Calculated properties

According to SevenNet-l3i5 (machine-learned potential), Mg4La2PdPt (Amm2) has a V/N of 23.8 Å^3/atom. According to DFT-r2SCAN, ZrMoO4 (Cmmm) has a net magnetization of 0.33 Bohr magnetons per atom. According to PET-OMat-S (machine-learned potential), CaMgSb(100) (I4/mmm) (8.8 Å film) has a surface energy of 0.70 J/m². At the vdW-DF level, an isolated sheet of BiSbSeTe2 (Cm) (2 layers) (remark: doubtful) shows a valence band maximum below the vacuum level of 4.97 eV. According to DFT-r2SCAN, PdCrO4(010) (Cmmm) (9.5 Å film) has a ⟨dNN⟩ of 1.902 Å, an extent of the slab's atomic coordinates along the surface normal of 8.601 Å and a shortest interatomic distance of 1.824 Å. At the r2SCAN-L level, Sc3S2 (R-3m) (remark: doubtful: it includes the strain energy of another functional's geometry) shows a ΔHf of -1.63 eV atom⁻¹. According to DFT-r2SCAN, Ca on the Mo site in A15 trimolybdenum silicide (1 in 24) has a N(E) within ~0.4 eV of EF of 0.465 states/eV per atom. According to r2SCAN+D3(BJ), P substituting for O (site 1 of 4) in HfVO4 (C2/m) (1 in 24) has a net spin magnetic moment per cell of 5 μ_B and a largest atomic spin magnetic moment of 0.803 μ_B. According to rVV10, As on the S site (next to 2 Sn and 1 Ta) in TaSn3S4Se4 (P2/m) (1 in 8) has a ΔE_sub of 1.52 eV. According to DFT-PBEsol, Lu on the Y site (next to 2 Sb, 1 Sn and 3 Te) in Y8SnSb3Te4 (R-3m) (12.5% Lu) has a N(E) within ~0.4 eV of EF of 0.346 states/eV per atom. According to vdW-DF, the (10-10) surface of Nb3V3Pt2 (R32) (10.1 Å film) has a N(E) within ~0.2 eV of EF of 1.348 states/eV per atom. At the DFT-r2SCAN level, CaRu4Sn6(001) (I-42m) (9.8 Å film) shows a workfunction of 4.68 eV.